compound, functional, "log10 of the backward rate constant in s⁻¹ (300 °C, per site at unit coverages)", log10 of the reaction probability per collision from the gas (300 °C)
the reaction CH3CH2CH3* → CH3CH2CH2* + H* on Si-terminated TiSi(210) (axes b < c < a), harmonic transition-state theory on RPBE//rev-vdW-DF2, 9.5, -16.1